DFT results

| crystal | space group | system | method | remark | result |
|---|---|---|---|---|---|
| zircon-type ZrSiO4 | - | Rh at the Si position (Rh_Si) | DD-RSH-CAM | - | distance between Rh and its nearest neighbor O in the -1 charge state 1.89 Å; off-center distance of the Rh dopant, charge state -1 0.31 Å; distance between Rh and its nearest neighbor O in the -2 charge state 1.91 Å; off-center distance of the Rh dopant, charge state -2 0.57 Å; distance between Rh and its nearest neighbor O in the -3 charge state 1.99 Å; off-center distance of the Rh dopant, charge state -3 0.71 Å |
| α-Ga2O3 | #167 | Rh at the Ga position (Rh_Ga) | HSE06 hybrid DFT | - | distance between Rh and its nearest neighbor O in the +3 charge state 1.85 Å; off-center distance of the Rh dopant, charge state +3 0.14 Å; distance between Rh and its nearest neighbor O in the +2 charge state 1.82 Å; off-center distance of the Rh dopant, charge state +2 0.14 Å; distance between Rh and its nearest neighbor O in the +1 charge state 1.95 Å; off-center distance of the Rh dopant, charge state +1 0.13 Å |
| tetragonal BaTiO3 | P4mm | Rh on Ba's site | DD-RSH-CAM | the perfect host is probably unstable at 0 K | distance between Rh and its nearest neighbor O in the +3 charge state 1.67 Å; off-center distance of the Rh dopant, charge state +3 1.32 Å; distance between Rh and its nearest neighbor O in the +2 charge state 1.87 Å; off-center distance of the Rh dopant, charge state +2 1.06 Å; distance between Rh and its nearest neighbor O in the +1 charge state 1.89 Å; off-center distance of the Rh dopant, charge state +1 1.03 Å |
| t-HfO2 | - | Rh at the Hf position (Rh_Hf) | DD-RSH-CAM | this charge state isn't settled | distance between Rh and its nearest neighbor O in the +7 charge state 1.77 Å; off-center distance of the Rh dopant, charge state +7 0.14 Å; distance between Rh and its nearest neighbor O in the +6 charge state 1.82 Å; off-center distance of the Rh dopant, charge state +6 0.54 Å; distance between Rh and its nearest neighbor O in the +2 charge state 1.88 Å; off-center distance of the Rh dopant, charge state +2 0.31 Å |